| formula | space group | system | functional | remark | result |
|---|---|---|---|---|---|
| MoP | P-6m2 | free-standing 1.75 nm thick (0001) film, 11 atomic layers, both faces Mo-terminated, with 5.5 O atoms/nm² adsorbed in an ordered layer on the top face | DFT (r2SCAN) | not checked against measurements | adsorption energy per O atom relative to ½ O2 (negative = bound, no ZPE) -4.29 eV |
| MeCHO adsorbed on dried amorphous SiO2, with strained, exposed Si and 1.4 free OH per nm² | - | coverage 0.69 per nm², reacted: its O on 1 Si, 1 of its C on 1 O, inserted into a surface bond, and in the surface 1 Si-O bond opened | rev-vdW-DF2//r2SCAN+rVV10 | the same calculation in r2SCAN+rVV10 missed its lab check; one small patch, and a learned potential made the glass; the surface is metastable, as it has a lower form; other products may be lower | adsorption energy of the reacted state relative to the gas-phase molecule (negative if exothermic) -2.14 eV |
| pre-reactive complex of Ru(C6H6) and C6H5OH leading to RuH(OC6H5)(C6H6) in the gas phase | - | triplet; second reactant: a molecular model of a phenolic hydroxyl; surface modeled: an oxidised carbon mask, or a resist | r2SCAN-D4//ωB97X-D3(BJ) (ωB97X-V for some structures) | not checked against measurements | enthalpy change from the free reactants at 298 K -137.1 kJ mol⁻¹ |
| the gas-phase dissociation CrH2⁻ → CrH⁻ + H | - | - | ωB97M-V//ωB97X-D3(BJ) | not checked against measurements; a ground state's spin is unsure; spin-contaminated | energy of dissociation at 0 K 2.98 eV |